| formula | space group | case | method | remark | result |
|---|---|---|---|---|---|
| HfNbAlC | P-3m1 | P-3m1 order with 17% unlike pairs | DFT-PBE | - | cell volume per atom 16 Å³ per atom |
| Be₃VO₄ | No. 221 | - | revPBE | - | density of electronic states g(E) within roughly 0.4 eV on either side of the Fermi level 0.055 states/eV per atom; largest local magnetic moment (spin contribution) 2.380 μB |
| titanium orthosilicate (TiSiO₄) | No. 3 | +0.8% uniaxial strain along [010] | DFT-PBEsol | - | lattice parameter a 5.825 Å; lattice parameter b 5.373 Å; length of lattice vector c 9.227 Å; mass per unit volume 2.414 g cm⁻³; mean nearest-neighbour (NN) spacing 1.676 Å; min. O–1NN distance 1.625 Å |
| ordered Ba₀.₅Ca₀.₅ZrO₃ | No. 65 | - | DFT-PBE | - | calculated direct gap Eg,dir 3.330 eV |
| ordered Hf₀.₂₅Zr₀.₇₅O₂ | No. 25 | -0.8% biaxial strain in the (100) plane | PET-MAD-S 1.6+D3(BJ) (machine-learned potential) | without LO-TO splitting | highest optical phonon frequency at Γ 707 cm⁻¹ |
| Pt₇Ag | No. 225 | - | PET-OMat-S (machine-learned potential) | - | Voigt–Reuss–Hill shear modulus 55.54 GPa; Young's modulus (Voigt–Reuss–Hill average) 153.9 GPa; elastic stiffness coefficient c11 268.6 GPa; elastic stiffness coefficient c12 201.5 GPa; elastic stiffness coefficient c44 77.79 GPa; Voigt-Reuss-Hill Poisson ratio ν_VRH 0.385 |
| ordered Cd₀.₅Zn₀.₅S₀.₅Se₀.₅ | No. 156 | - | DFT-PBE | - | directional harmonic mean hole mass ⟨1/mh*⟩⁻¹ 0.340 m0 |
| Sr₂ZrPbO₆ | No. 123 | - | MACE-MPA-0+D3(BJ) (machine-learned potential) | without LO-TO splitting | highest optical phonon frequency at Γ 746 cm⁻¹ |
| GaAl₂PAs₂ | No. 156 | +2.25% biaxial strain in the (0001) plane | rSCAN | - | total energy per atom referenced to zero strain 12.01 meV/atom; mean in-plane stress (negative in compression) 3.776 GPa |
| FeIr₃Ni₂ | No. 156 | - | DFT-r2SCAN | - | cell volume per atom 13 Å³ per atom |
| GaB₂As₃ | No. 44 | - | DFT-PBE | - | frequency of the lowest Γ-point optical mode (negative values denote imaginary frequencies) 97.45 cm⁻¹ |
| Pb2Si | Imm2 | at 4 GPa | DFT-PBEsol | - | cell volume per atom 30 Å³ per atom |
| CaSnNP | No. 160 | - | DFT-PBE | - | E_form -0.3 eV per atom |
| PtNiCu₂Al₄ | No. 25 | - | DFT-PBE | - | density of electronic states g(E) within roughly 0.2 eV on either side of the Fermi level 0.245 states/eV per atom |
| lithium aluminium oxide (LiAlO₂) | No. 194 | - | rigid-ion Morse (force field) | - | energy relative to the P3m1 phase -29.67 meV/atom |
| Co₃PdSi₄ | No. 146 | - | DFT-PBE | - | density of electronic states g(E) within roughly 0.2 eV on either side of the Fermi level 0.431 states/eV per atom |